DFT results

| Compound | Case | Functional | Remark | Result |
|---|---|---|---|---|
| vacuum-separated ZrO2 (101) slab containing 3 cation planes and constructed from the tetragonal structure (space group P42/nmc) | Miller indices based on a 3.6 × 3.6 × 5.2 Å unit cell, relaxed in-plane lattice constants, areas taken before relaxation, unpassivated | r2SCAN+rVV10 | not checked against measurements | energy of the parent bulk crystal relative to the bulk monoclinic (P21/c) phase 60.9 meV per cation |
| substrate-free Hf0.5Zr0.5O2 film with a thickness of 8 cation layers, cut parallel to the (011) plane of the polar Pca21 crystal | polar axis along c, alternating Hf/Zr layers, 3 F⁻ added to the positive face and 3 F substituted for O on the negative face per 1×2 cell (75 Å²) | PBEsol on r2SCAN+rVV10 geometries | not checked against measurements | energy of the parent bulk crystal relative to the bulk monoclinic (P21/c) phase 55.2 meV per cation; difference in vacuum energy level, positively poled face minus negatively poled face -0.03 eV |